With HSE06, we obtain for the (010) surface of AgSnMnTe3 (silver tin manganese telluride) [No. 11] (8.1 Å film) a workfunction of 5.13 eV.
With r2SCAN, we obtain for the (110) surface of Ca8Ga2Si (calcium gallium silicide) [No. 12] (9.9 Å film) a workfunction of 2.83 eV.
Calculations on neutral hydrogen in an interstitial position in Sc4Sb3Se [No. 65] (32-atom cell) with r2SCAN yield a maximum host-atom displacement Δr_max of 0.269 Å.
Calculations on the (110) surface of intermetallic Sc4NiCu3 [No. 123] (6.7 Å film) with HSE06 (remark: doubtful: it includes the strain energy of another functional's geometry) yield a specific surface energy of 1.38 J m-2.